First-principles data

- isolated slab of 6 cation layers cleaved from bulk brookite TiO2 parallel to (001), indexed on a 9.2 × 5.4 × 5.1 Å cell, with 5 H2O taken up on each face per 50 Å² cell: r2SCAN+rVV10 (remark: not checked against measurements) tensile surface stress along the 5.44 Å in-plane lattice vector (compression negative) 0.00 N/m, surface stress ⊥ 5.44 Å cell edge (+ tensile, − compressive) 0.13 N/m, magnitude of the surface stress f_xy (x along the 5.44 Å cell edge) 0.27 N/m